Simulation summary

When ordered ReSe1.5S0.5 (#2) is calculated with HSE, the calculated band gap is 1.8 eV.